Q: What does PBEsol give for a neutral vacant C site (Va$_{C}$) (next to 6 Ta) in Zr$_2$Ta$_2$MoC$_5$ (C2/m, #12) (calculated in a cell of 30 atoms)?
A: The average outward relaxation of the first-neighbor shell around the defect is 0.118 Å and the max. displacement of host atoms is 0.126 Å.

Q: What does r2SCAN give for a neutral vacant Zr site (Va$_{Zr}$) (site 2 of 2) in Hf$_2$Zr$_2$MoC$_5$ (R3m, #160) (calculated in a cell of 30 atoms)?
A: The average outward relaxation of the first-neighbor shell around the defect is 0.118 Å and the max. displacement of host atoms is 0.154 Å.

Task: estimate the r2SCAN result for a neutral vacant Y site (Va$_{Y}$) in YAu$_2$GaAl (P4/nmm, #129) (calculated in a cell of 30 atoms).
Answer: average outward relaxation of the first-neighbor shell around the defect 0.002 Å and max. displacement of host atoms 0.092 Å

Q: What does r2SCAN give for a neutral Te-on-Y antisite (next to 3 Se and 3 Te) in Y8PTe4Se3 (R-3m) (32-atom cell)?
A: The average outward relaxation of the first-neighbor shell around the defect is 0.304 Å and the max. displacement of host atoms is 0.674 Å.

Task: estimate the r2SCAN result for a neutral vacant Ca site (Va$_{Ca}$) in Ba$_3$CaSe$_4$ (P4/mmm, #123) (calculated in a cell of 32 atoms).
Answer: average outward relaxation of the first-neighbor shell around the defect 0.294 Å and max. displacement of host atoms 0.316 Å

Q: What does r2SCAN give for neutral antisite Zr on the Ti sublattice (Zr$_{Ti}$) (site 1 of 3) in Zr$_2$Ti$_3$NbN$_6$ (Pm, #6) (calculated in a cell of 24 atoms)?
A: The average outward relaxation of the first-neighbor shell around the defect is 0.060 Å and the max. displacement of host atoms is 0.112 Å.

Q: What does r2SCAN give for a neutral vacant Si site (Va$_{Si}$) (4-fold site) in Ti$_2$PtNiSi$_2$ (R3m, #160) (calculated in a cell of 24 atoms)?
A: The average outward relaxation of the first-neighbor shell around the defect is 0.052 Å and the max. displacement of host atoms is 0.089 Å.

Task: estimate the r2SCAN result for a neutral vacant O site (Va$_{O}$) (site 2 of 2) in Ba$_5$LaO$_6$ (C2/m, #12) (calculated in a cell of 36 atoms).
Answer: average outward relaxation of the first-neighbor shell around the defect 0.088 Å and max. displacement of host atoms 0.117 Å